| compound | symmetry | system | functional | remark | result |
|---|---|---|---|---|---|
| Ni$_{5}$In | Cmmm | (100)-oriented surface, 7.3 Å film | AM05 | - | DOS within ~0.2 eV of E$_{F}$ 1.683 states/eV per atom; spin polarisation near the Fermi level -55.05 %; max. atomic spin moment m$_{s}$ 0.441 Bohr magnetons |
| La3RuTe | C2/m | (010) surface, 8.6 Å film | N12 | - | DOS within ~0.2 eV of E$_{F}$ 0.851 states/eV per atom |
| Ba$_{3}$Hf$_{2}$InO$_{9}$ | P-3m1 | calcium dopant on a barium site ($\mathrm{Ca_{Ba}}$) (site 1 of 2), 1 in 6 | SCAN+rVV10 | doubtful: it includes the strain energy of another functional's geometry | substitution energy 0.83 eV |
| Ti$_{4}$Cu$_{3}$Al | P4mm | - | r²SCAN | - | DOS within ~0.4 eV of E$_{F}$ 0.508 states/eV per atom |
| Zr$_{5}$Ga$_{3}$ | - | film with its surfaces parallel to the (101) planes, about 7 Å thick, with In for the outermost Ga | LDA | - | DOS within ~0.2 eV of E$_{F}$ 1.201 states/eV per atom |
| AlB2-type MoB$_{2}$ | - | neutral missing molybdenum atom ($\mathrm{v_{Mo}}$), 24-atom cell, Mo-rich | PBEsol | - | energy of formation 0.41 eV |
| Hf$_{2}$Zr$_{2}$TaS$_{10}$ | P-3m1 | - | HSEsol | - | DOS within ~0.4 eV of E$_{F}$ 0.176 states/eV per atom |
| ordered MoSSe$_{0.5}$Te$_{0.5}$ | P3m1 | - | r2SCAN+D3(BJ) | - | lattice parameter a 3.289 Å; lattice parameter c 12.87 Å |